Computed values

At the r2SCAN meta-GGA level, Ba2Pd5Si4 (space group Fmmm) shows a width of the photon-energy range with hyperbolic dispersion of 0.00 eV and an average interband dielectric loss factor ε″ over the 800–2500 nm band of 29.
At the r2SCAN meta-GGA level, CaMg2Ga2 (space group I4/mmm) shows an interband ε2 at 3 eV of 14 and an interband ε2 at 5 eV of 4.7.
According to r2SCAN meta-GGA, HfZn2Ga (space group P4/mmm) has a mean atoms-in-molecules (AIM) charge on Hf of 1.34 e, a mean atoms-in-molecules (AIM) charge on Zn of -0.36 e and a mean atoms-in-molecules (AIM) charge on Ga of -0.62 e.
At the r2SCAN meta-GGA level, Li2GeWO6 (space group R3) shows a formation energy per atom of -2.2 eV per atom.
At the r2SCAN meta-GGA level, ZrCu4Ag (space group F-43m) shows a mean atoms-in-molecules (AIM) charge on Zr of 1.67 e, a mean atoms-in-molecules (AIM) charge on Cu of -0.31 e and a mean atoms-in-molecules (AIM) charge on Ag of -0.42 e.
According to r2SCAN meta-GGA, KLi2RhF6 (space group C2/c) has an effective electron mass at 11° to the [10−1] direction of 2.8 m_e, an electron mass parallel to the b-axis of 3.4 m_e and an electron mass 24° off the ab-plane normal of 22 m_e.
At the r2SCAN+rVV10 shifted to the HSE06 gap level, Cs2TlI3 (space group Immm) shows a n(0) of 1.89, a high-frequency dielectric constant ε∞ of 3.56, a RI at 589 nm of 1.96, a long-wavelength Δn of 0.018, a birefringence (λ = 589 nm) of 0.024 and a νd of 17.
At the r2SCAN+U+rVV10 level, Tl2CaMnI6 (space group R3) shows an absolute value of the spin moment μS at the Mn site (SOC included) of 4.62 Bohr magnetons.